{"formula": "cleavage of the Si–N bond of the silicon nitride cluster model Si(NHSiH3)(NH2)2-NH2 by HF in aqueous solution", "case": "3 further explicit waters, etchant at 1 mol/L, associative path", "xc": "ωB97M-V/C-PCM//B3LYP-D4", "remark": "this method missed its lab check; the change with temperature is unreliable; ωB97M-V's Si-N barriers are far below those from measured etch rates", "log10 of the per-bond transition state theory rate in s⁻¹ at 80 °C in 1 M etchant": 8.2}
{"formula": "monoclinic HfO2", "sg": "P21/c", "case": "interstitial Li, charge +1, no free-carrier scattering, averaged over directions", "xc": "PBEsol (partly with r2SCAN force constants) + T-matrix and Boltzmann transport", "remark": "the same calculation in r2SCAN missed its lab check on dopants that give free carriers; the defect's scattering is probably a little low; the host's anharmonic force constants fit less well than usual", "number density of defects degrading the 300 K lattice thermal conductivity by 10% [per cm³]": 1.2e+20}
{"formula": "Nb", "sg": "Im-3m, #229", "case": "suspended (111)-oriented film, 2.97 nm in thickness,, 31 atomic layers, 300 K, current along [1-21]", "xc": "PBEsol on rescaled r2SCAN geometries", "remark": "not checked against measurements; a slightly lower magnetic state may exist", "width-normalized ballistic conductance [G₀/nm]": 28.3, "ballistic conductance per unit area [×10¹⁵ S/m²]": 0.746, "ballistic conductance per unit area normalised by its bulk value": 0.388, "ratio of electrical conductivity to that of the bulk for a common constant relaxation time": 0.184}
{"formula": "SiO2 on Si0.75Ge0.25(001) strained to Si", "case": "O atom (bonded to 2 Si at 1.61 Å with an angle of 149°; 3.2 Å from the defect's centre; 0.8 Å into the amorphous SiO2 from the interface) at a Si dangling bond (backed by two Si and one Ge, a model of the Pb1 centre) (charge 0; spin moment 1 μB; 1.0 Å into the Si0.75Ge0.25 from the interface) in a stack", "xc": "DFT-HSE06", "remark": "one small model of the interface; the alloy is an ordered stand-in", "net charge on O from ground-state IAO population analysis [e]": -0.91}
{"formula": "pristine (100) surface of TiN", "case": "(benzene)(1,3-cyclohexadiene)ruthenium adsorbed on a full inhibitor layer of aniline (bound by aniline → C6H6N* + ½ H2; 4.5 per nm²), 1.78 nm² cell, gas at 10 Pa", "xc": "transition-state theory on rev-vdW-DF2//r2SCAN+rVV10", "remark": "not checked against measurements; with estimated vibrations", "log10(equilibrium coverage) of the molecularly adsorbed species at 250 °C, as a fraction of sites and with reactions neglected": -10.1}
{"formula": "gaseous Si(nPr)Cl2⁻", "case": "singlet, anion of: dichloro(propyl)silicon", "xc": "ωB97X-D3(BJ)", "Si partial atomic charge (Hirshfeld) [e]": -0.07, "Hirshfeld charge on the propyl ligand [e]": -0.30, "partial charge per Cl atom (Hirshfeld) [e]": -0.32}
{"formula": "half-Heusler MgCuSn", "measured": "a = 6.262 Å (MgAgAs type)", "xc": "DFT-PBEsol", "lattice parameter a [Å]": 6.154}
{"formula": "Ni2Al3", "sg": "P-3m1", "case": "Al on Ni's site", "xc": "PBEsol + defect scattering theory", "remark": "not checked against measurements", "Tr(Δρ_0)/(3c) (c → 0) [μΩ cm per at.%]": 6.49}
{"formula": "diamond cubic Si", "sg": "Fd-3m", "case": "Zn on Si's site next to interstitial H, charge 0, spin 1/2, about C1 symmetry, nucleus: H with 1 Si at 1.48 Å and 1 Zn at 1.75 Å, part of the defect, 3.23 Å from the atom with the most spin", "xc": "DFT-HSE06", "remark": "probably depends on the cell's size", "weakest principal component of the ¹H hyperfine interaction [MHz]": -0.59, "middle principal ¹H HFC value by magnitude [MHz]": 1.02, "¹H principal hyperfine coupling constant (largest in magnitude) [MHz]": -3.21}
{"formula": "gas-phase reaction BiH2(NHtBu) → BiH + tBuNH2", "xc": "PBE0-D3(BJ)", "absolute value of the TS imaginary frequency [cm-1]": 1441, "interatomic distance between bismuth and hydrogen in the transition state, for the bond that breaks [Å]": 1.875, "interatomic distance between bismuth and nitrogen in the transition state, for the bond that breaks [Å]": 2.294, "transition-state N-H bond length (bond being formed) [Å]": 1.511}
{"formula": "(11-20) 180° domain wall in wurtzite CdS", "case": "the armchair inversion boundary", "xc": "r2SCAN+rVV10", "remark": "this method missed its lab check", "expansion normal to the domain wall [pm]": 12}
{"formula": "third intermediate in the aqueous cleavage of the Si-N bond of SiF3-NH2 (a cluster model of silicon nitride) by OH⁻", "case": "3 further explicit waters, etchant at 1 mol/L, associative path; at this point: adduct", "xc": "ωB97M-V/SMD//B3LYP-D4", "Wiberg bond index of the Si–N bond to the leaving group": 0.45, "IAO-derived charge of the silicon center [e]": 2.00, "net atomic charge of the leaving N from IAO population analysis [e]": -0.79, "Wiberg bond index (WBI) for the new Si-O bond": 0.81}
{"formula": "bare (0001) face of ruthenium", "case": "reaction [C2H5O]* + Hf(NEtMe)4 → NEtMe* + [C2H5O]Hf(NEtMe)3 (Hf(NEtMe)4 = tetrakis(ethylmethylamido)hafnium) at a full inhibitor layer of ethanol (bound by EtOH → C2H5O* + ½ H2; 5.7 per nm²), less one molecule per cell,, 1.57 nm² cell", "xc": "optB88-vdW//r2SCAN+rVV10", "remark": "not checked against measurements; an unconfirmed saddle; the top may be a constrained point on the way into the layer", "E_TS − E(separated reactants) [eV]": 0.71, "activation barrier from the adsorbed state [eV]": 1.69}
{"formula": "H2O impurity (one molecule, intact or as two OH) in amorphous 2:1:1 In-Ga-Zn oxide", "case": "at a site beside a void where it rests at charge 0 as two hydroxyls, with O bonded to Ga at 1.99 Å, In at 2.17 Å, In at 2.49 Å, and O bonded to In at 2.04 Å, In at 2.15 Å, Fermi level at the conduction band minimum, against water vapour", "xc": "DD-PBE0", "remark": "a learned potential made the glass; not checked against measurements, and a related check on crystals missed; without dispersion; one site in one model", "energy required to form the defect in charge state 0 [eV]": -1.47}
{"formula": "Si2H6 + Cl → SiH3SiH2 + HCl reaction with all species adsorbed on Cu(111)", "xc": "optB88-vdW//rev-vdW-DF2", "remark": "not checked against measurements; an adsorbate has partly split", "reaction energy E_rxn, non-interacting separate adsorbates [eV]": 1.02}
{"formula": "a-Ga-Zn-O (cation ratio Ga:Zn = 1:2)", "case": "O atom (neighbours Zn at 1.92 Å (which has 3 O), Zn at 1.93 Å (4 O), Zn at 1.96 Å (4 O), Zn at 2.05 Å (5 O); 3.56 Å from the defect) at an O vacancy (charge +1; the missing O was bonded to 1 Ga and 3 Zn; nearest metals Zn at 2.0 Å, Zn at 2.1 Å, Zn at 2.3 Å, Zn at 3.0 Å and Ga at 3.0 Å)", "xc": "HSE06 on r2SCAN geometries", "remark": "not checked against measurements; a learned potential made the glass; this form is never the stable one in HSE06", "¹⁷O isotropic hfcc [MHz]": -36.4, "¹⁷O hyperfine principal value (smallest in magnitude) [MHz]": -27.7, "¹⁷O hyperfine coupling A_yy (intermediate-magnitude principal value) [MHz]": -27.9, "¹⁷O hyperfine principal value (largest in magnitude) [MHz]": -53.6}
{"formula": "low-density a-InGaZnO4 model with ρ = 4.75 g·cm⁻³", "case": "O atom (of a hydroxyl; neighbours Ga at 1.87 Å (which has 4 O), In at 2.21 Å (6 O); H at 0.964 Å; 0.96 Å from the defect) at interstitial H (charge +1; as a hydroxyl; nearest metals Ga at 2.4 Å, In at 2.7 Å, Ga at 3.3 Å, Zn at 3.5 Å and Ga at 3.7 Å)", "xc": "DFT-r2SCAN", "remark": "not checked against measurements; a learned potential made the glass; without the cell's charged background, about 0.2 eV higher per unit of positive charge; with the core hole its sign may differ", "initial-state ΔBE(O 1s) vs. the O mean in the defect-free film [eV]": 1.28, "initial-state O 1s core-level binding energy shift relative to the same atom in the defect-free structure [eV]": 1.44}
{"formula": "gaseous Co(CO)4", "case": "name: tetracarbonylcobalt", "xc": "r2SCAN-D4//ωB97X-D3(BJ)", "vertical IE [eV]": 8.54}
{"formula": "adatom of rhodium on the B20 RhSi(111) surface whose outermost layer is silicon", "case": "ideal cut, lowest-energy termination", "xc": "r2SCAN + transition-state theory with r2SCAN vibrations", "remark": "this method missed its lab check on pure metals' adatoms; uses lower magnetic states in which it wasn't relaxed; this ideal face wouldn't be stable in equilibrium", "log10 of the single-defect diffusivity in cm² s⁻¹ at 300 °C": -19.1}
{"formula": "free-standing (110) slab of tetragonal (P42/nmc) Hf0.5Zr0.5O2 with 6 cation layers", "case": "indexed on a 3.6 × 3.6 × 5.2 Å cell, Hf and Zr in alternate planes, with 4 H2O taken up on each face per 26 Å² cell", "xc": "HSE06 on r2SCAN+rVV10 geometries", "remark": "the same calculation in r2SCAN+rVV10 missed its lab check", "surface energy σ (mean of both faces, relative to the crystal and free H2O at 0 K) [J m⁻²]": -0.79, "[E(slab + n H2O) − E(bare slab) − n E(H2O)]/n [eV]": -1.065}
{"formula": "amorphous InGaZnO_x (In/Ga/Zn molar ratio 2/1/3)", "case": "Zn atom (bonded to 4 O at 1.97 to 2.02 Å), defect-free, quenched sample 1", "xc": "r2SCAN with semicore states", "remark": "such values missed their lab check; a learned potential made the glass", "⁶⁷Zn C_Q [MHz]": 22.7}
{"formula": "monoclinic (P21/c) Hf0.5Zr0.5O2 with La on 6.25% and Ga on 6.25% of cation sites and compensating vacancies on 3.12% of O sites", "case": "stress-free, one quasi-random Hf14Zr14La2Ga2O62 cell", "xc": "DFT-r2SCAN", "remark": "not checked against measurements", "orientationally averaged ε_∞": 4.62}
{"formula": "superlattice built from repeated rutile TiO2/SiO2 (101) bilayers", "case": "2 and 1 cation planes in turn, stress-free, space group P21/c, the ideal rutile cell's axes", "xc": "DFT (LDA)", "remark": "not checked against measurements", "lattice parameter a [Å]": 4.386, "unit-cell edge length b [Å]": 4.408, "unit-cell edge length c [Å]": 2.868, "formula unit volume V_fu [Å3]": 27.72, "max. cell-angle deviation from 90° [deg]": 0.5}
{"formula": "the gas-phase reaction SiMe3(NHiPr) → SiMe3 + NHiPr", "xc": "r2SCAN-D4//PBE0-D3(BJ)", "remark": "not checked against measurements", "DH_298 (bond dissociation enthalpy) [kJ/mol]": 395.7}